1. bare TiN(100), reaction [C4H7O]* + MoF6 → F* + [C4H7O]MoF5* at a full inhibitor layer of butanal (bound by butanal → C4H7O* + ½ H2; 5.6 per nm²), less one molecule per cell,, 1.78 nm² cell, gas at 10 Pa: transition-state theory on r²SCAN+rVV10 (remark: not checked against measurements; a lower path may exist; from a constrained structure, not a true saddle; the product can fall back, so it assumes a further step that takes 1 s; the top may be a constrained point on the way into the layer; with estimated vibrations) log10 of the net rate per site in s⁻¹ at 250 °C, ignoring competing reactions -15.8, log10 of the net rate per site in s⁻¹ at 400 °C, ignoring competing reactions -12.3, log10 of the net rate per site in s⁻¹ at 550 °C, ignoring competing reactions -10.1
2. bixbyite In2O3 in Ia-3, P on In's site, C2-symmetric In site, charge +2, no free-carrier scattering, 1e20 defects/cm³, 300 K, relaxation-time approximation: HSE06 (partly with r²SCAN force constants) + T-matrix and Boltzmann transport (remark: the same calculation in r2SCAN missed its lab check on dopants that give free carriers; the defect's scattering is probably a little low) frequency below which phonons contribute 50% of κL 1.2 THz, phonon MFP at 50% thermal conductivity accumulation 150 nm
3. fluorine interstitial (F_i) in amorphous In-Zn oxide with In:Zn = 1:2, fluoride site at q = -1, F–In bond lengths 2.16 and 2.23 Å, Fermi level at the CBM, referenced to ½F2: HSE06 hybrid DFT (remark: a learned potential made the glass; not checked against measurements; one site in one model) defect formation energy E^f[X^q] for q = -1 -3.05 eV
4. 4H-SiC (P63mc) with Bi on 2.08% of the C sites (1.0×10²¹ cm⁻³), periodic array of neutral dopants, site beside 4 Si (hexagonal), at the undoped r2SCAN lattice, site symmetry 3m, no spin-orbit coupling: r2SCAN meta-GGA (remark: not checked against measurements; another form is close in energy, and other methods may prefer it; the valence band edge is ill-defined) calculated centre of gravity of the impurity band in the band gap above the top of the valence band 0.20 eV, calculated lower edge of the in-gap impurity band relative to the VBM -0.03 eV, calculated top of the impurity band in the band gap, measured from the valence band maximum 0.41 eV, degree of filling of the impurity band in the forbidden gap 100 %, Bi character of the in-gap impurity band 27 %, total projected weight of the in-gap impurity states on Bi's neighbors 13 %
5. monoclinic HfO2 in P21/c, Zr migration by the interstitial mechanism, path: the lowest for long-range travel along one line, charge +4: r2SCAN meta-GGA (remark: a rival form or path lies close; not checked against measurements) diffusion barrier at -1.5% volume change under isotropic (hydrostatic) strain 2.520 eV, diffusion barrier at +1.5% volume change under isotropic (hydrostatic) strain 2.204 eV, migration barrier Em (ε_biaxial = -2%, (001) plane) 2.211 eV, migration barrier Em (ε_biaxial = +2%, (001) plane) 2.431 eV, hopping barrier at ε = -1% under uniaxial stress σ ∥ [100] 2.425 eV, hopping barrier at ε = +1% under uniaxial stress σ ∥ [100] 2.263 eV
6. amorphous In-Zn oxide (In:Zn = 1:5), 12 In atoms, defect-free, quenched sample 1: r²SCAN with semicore states (remark: such values missed their lab check, which had only other elements; a learned potential made the glass) average magnitude of the ¹¹⁵In quadrupole coupling constant C_Q over all In atoms 211 MHz, mean absolute ¹¹⁵In quadrupolar coupling constant C_Q over the 8 sites coordinated by 5 O atoms 227 MHz, mean absolute ¹¹⁵In quadrupolar coupling constant C_Q over the 4 sites coordinated by 6 O atoms 179 MHz
7. gas-phase reaction Al(dmap)(CH3)2 → Al(CH3NCH2CH(CH3)O)(CH3)2 + CH3, dmap: 1-dimethylamino-2-propoxide: ωB97M-V//PBE0-D3(BJ) (remark: not checked against measurements) heat of reaction, ΔH, at 298 K 330.7 kJ mol⁻¹
8. rutile TiO2–ZrO2 with (100) superlattice ordering, space group P2, fully relaxed cell, 3/3 cation-plane repeat: r²SCAN+rVV10 (remark: not checked against measurements) relative contribution of O orbitals to the VB edge 0.99, Ti contribution to the conduction band minimum 0.93, O contribution to the conduction band minimum 0.05